First-principles data

| Compound | Symmetry | Functional | Average DOS within approximately ±0.4 eV of the Fermi level [states/eV per atom] |
|---|---|---|---|
| Zr3CN2 | #12 | optB88-vdW | 0.283 |